Compound  Space group  Case  Method  Remark  Result
tetragonal WO$_3$  P4/ncc  (101) facet, 6.6 Å thick film  r2SCAN  doubtful: it includes the strain energy of another functional's geometry  surface energy 0.76 J/m²
TaMnTe$_2$  -  V$_\text{Te}^{×}$ (4-fold site) in a sheet, 32-atom host supercell  HSE06  doubtful: the k-mesh, or the interpolation on it, may be too coarse  net spin moment of the cell 18.05 μB
Ru$_4$Ir  R$\bar{3}$m  (10$\bar{1}$1) facet, 6.9 Å thick film  LDA  -  density of states within about 0.2 eV of the Fermi level 1.327 states/eV per atom
AuCu$_3$Al$_2$  I4$_1$/amd  (001) facet, 23.0 Å thick film  r2SCAN  doubtful  density of states within about 0.2 eV of the Fermi level 0.245 states/eV per atom
TiPd$_4$  I4/m  (110) facet, 4.4 Å thick film  PBEsol  -  work function 4.87 eV
Li2UF8  I4/mmm  -  PBEsol  -  highest zone-centre vibration of the computed cell 579.9 cm⁻¹
TiMn2Ga5  I4/mmm  (100) surface, 9.5 Å film  vdW-DF-C09  -  work function 4.35 eV
Au$_3$Ag$_2$  I4/mmm  (110) facet, 4.0 Å thick film  PBEsol  -  surface energy 1.20 J/m²
L12 FePd$_3$  Pm$\bar{3}$m  Ir$_\text{Fe}$, 1/8 substitution  BEEF-vdW  -  substitution energy 1.07 eV
Sr$_8$Sb$_5$Te  I$\bar{4}$  Ba$_\text{Sr}$ (site 1 of 2), 1/16 substitution  r2SCAN+SOC  doubtful: it includes the strain energy of another functional's geometry  substitution energy 0.00 eV
ordered IrIn$_{0.2}$Ga$_{0.8}$  P4/mmm  (110) facet, 8.5 Å thick film  r2SCAN  -  work function 5.00 eV
MgMnSTe  Pmc2$_1$  -  SevenNet-0 (machine-learned potential)  -  volume 27.3 Å³ per atom